At the ωB97M-V//ωB97X-D3(BJ) level, gaseous AlCl(NiPr2) (name: chloro(diisopropylamido)aluminium) (remark: not checked against measurements) shows a VIE of 7.67 eV, an adiabatic ionization energy (AIE) of 6.06 eV, an electron affinity (vertical) of 1.31 eV, an adiabatic electron affinity of 1.84 eV and a VDE (anion) of 2.26 eV.
According to B2GP-PLYP-D3(BJ)//ωB97X-D3(BJ), gaseous Mg(NEt2)(OH) (name: (diethylamido)(hydroxo)magnesium) (remark: not checked against measurements) has a VIE of 7.41 eV, an adiabatic ionization energy (AIE) of 7.19 eV, an adiabatic electron affinity of 0.23 eV and a VDE (anion) of 0.96 eV.
According to r²SCAN-D4//ωB97X-D3(BJ), gaseous MoCl5(SMe) (name: pentachloro(methanethiolato)molybdenum) (remark: not checked against measurements) has a VIE of 8.48 eV, an AIE (cation rearranges) of 7.89 eV, an electron affinity (vertical) of 3.17 eV, an adiabatic electron affinity of 4.39 eV and a VDE (anion) of 4.16 eV.
According to B2GP-PLYP-D3(BJ)//ωB97X-D3(BJ), gaseous SbBr (name: antimony monobromide) (remark: not checked against measurements) has a VIE of 8.22 eV, an adiabatic ionization energy (AIE) of 8.18 eV, an electron affinity (vertical) of 1.38 eV, an adiabatic electron affinity of 1.53 eV and a VDE (anion) of 1.57 eV.
At the PBE0-D3(BJ)//ωB97X-D3(BJ) level, gaseous TiCpMe2 (name: (cyclopentadienyl)dimethyltitanium) (remark: not checked against measurements) shows a VIE of 6.86 eV, an adiabatic ionization energy (AIE) of 6.62 eV, an electron affinity (vertical) of 0.29 eV, an adiabatic electron affinity of 0.59 eV and a VDE (anion) of 0.80 eV.
According to B2GP-PLYP-D3(BJ)//ωB97X-D3(BJ), gaseous YI2 (name: yttrium diiodide) (remark: not checked against measurements) has a VIE of 6.50 eV, an adiabatic ionization energy (AIE) of 6.45 eV and an adiabatic electron affinity of 1.71 eV.
At the CCSD(T)//ωB97X-D3(BJ) level, gaseous WH2Cl3 (name: trichlorodihydridotungsten) (remark: not checked against measurements; a structure keeps a stray imaginary mode) shows a VIE of 8.38 eV, an adiabatic ionization energy (AIE) of 8.23 eV, an electron affinity (vertical) of 1.68 eV and an adiabatic electron affinity of 2.29 eV.
According to PBE0-D3(BJ)//ωB97X-D3(BJ), gaseous V(OH)3 (name: trihydroxovanadium) (remark: not checked against measurements) has a VIE of 8.46 eV, an adiabatic ionization energy (AIE) of 7.61 eV, an electron affinity (vertical) of 0.28 eV, an adiabatic electron affinity of 0.87 eV and a VDE (anion) of 1.54 eV.
According to B2GP-PLYP-D3(BJ)//ωB97X-D3(BJ), gaseous SiFBrI (name: bromofluoroiodosilyl radical) (remark: not checked against measurements) has a VIE of 8.73 eV, an electron affinity (vertical) of 2.01 eV, an adiabatic electron affinity of 2.97 eV and a VDE (anion) of 3.60 eV.
At the ωB97M-V//ωB97X-D3(BJ) level, gaseous ZrCp(NH2)2 (name: diamido(cyclopentadienyl)zirconium) (remark: not checked against measurements) shows a VIE of 5.64 eV and an adiabatic ionization energy (AIE) of 5.60 eV.
According to ωB97M-V//ωB97X-D3(BJ), gaseous B(NMe3) (name: (trimethylamine)boron) (remark: not checked against measurements) has a VIE of 5.25 eV and an adiabatic ionization energy (AIE) of 5.05 eV.
At the ωB97M-V//ωB97X-D3(BJ) level, gaseous MoI3 (name: molybdenum triiodide) (remark: not checked against measurements; unsure, as CCSD(T) disagrees) shows a VIE of 8.52 eV.
At the ωB97M-V//ωB97X-D3(BJ) level, gaseous FeCpCl (name: chloro(cyclopentadienyl)iron) (remark: not checked against measurements) shows a VIE of 8.64 eV, an electron affinity (vertical) of 1.19 eV, an adiabatic electron affinity of 1.27 eV and a VDE (anion) of 1.28 eV.
At the PBE0-D3(BJ)//ωB97X-D3(BJ) level, gaseous GaMe(NH3) (name: ammine(methyl)gallium) (remark: not checked against measurements) shows a VIE of 6.88 eV and an adiabatic ionization energy (AIE) of 6.54 eV.
According to ωB97M-V//ωB97X-D3(BJ), gaseous Al(NEtMe2) (name: (ethyldimethylamine)aluminium) (remark: not checked against measurements) has a VIE of 4.40 eV and an adiabatic ionization energy (AIE) of 4.35 eV.
According to ωB97M-V//ωB97X-D3(BJ), gaseous PtMe2 (name: dimethylplatinum) (remark: not checked against measurements) has a VIE of 8.32 eV, an adiabatic ionization energy (AIE) of 8.29 eV and an adiabatic electron affinity of 0.95 eV.
According to PBE0-D3(BJ)//ωB97X-D3(BJ), gaseous SbHBr2 (name: dibromohydridoantimony) (remark: not checked against measurements) has a VIE of 9.57 eV, an AIE (cation rearranges) of 8.98 eV, an electron affinity (vertical) of 0.59 eV, an adiabatic electron affinity of 1.99 eV and a VDE (anion) of 3.52 eV.
According to CCSD(T)//ωB97X-D3(BJ), gaseous BaF (name: barium monofluoride) (remark: not checked against measurements) has a VIE of 4.81 eV, an adiabatic ionization energy (AIE) of 4.78 eV, an electron affinity (vertical) of 0.81 eV, an adiabatic electron affinity of 0.85 eV and a VDE (anion) of 0.86 eV.
According to r²SCAN-D4//ωB97X-D3(BJ), gaseous ScCl3(NCMe) (name: (acetonitrile)trichloroscandium) (remark: not checked against measurements) has a VIE of 9.83 eV, an adiabatic ionization energy (AIE) of 9.53 eV, an electron affinity (vertical) of 0.55 eV, an adiabatic electron affinity of 1.52 eV and a VDE (anion) of 2.93 eV.
At the ωB97M-V//ωB97X-D3(BJ) level, gaseous Et2O (name: diethyl ether) shows a VIE of 9.66 eV and an adiabatic ionization energy (AIE) of 9.34 eV.
At the B2GP-PLYP-D3(BJ)//ωB97X-D3(BJ) level, gaseous SiMe3(NHSiMe3) (name: hexamethyldisilazane (HMDS)) (remark: not checked against measurements) shows a VIE of 8.77 eV and an adiabatic ionization energy (AIE) of 8.28 eV.
According to ωB97M-V//ωB97X-D3(BJ), gaseous GaMe2(nBu) (name: butyldimethylgallium) has a VIE of 8.93 eV.
At the B2GP-PLYP-D3(BJ)//ωB97X-D3(BJ) level, gaseous SiF2ClBr (name: bromochlorodifluorosilane) shows a VIE of 11.73 eV and an adiabatic ionization energy (AIE) of 11.29 eV.
According to PBE0-D3(BJ)//ωB97X-D3(BJ), gaseous As(NH2)2 (name: diamidoarsenic) (remark: not checked against measurements) has a VIE of 7.03 eV, an adiabatic ionization energy (AIE) of 6.39 eV, an adiabatic electron affinity of 0.52 eV and a VDE (anion) of 0.85 eV.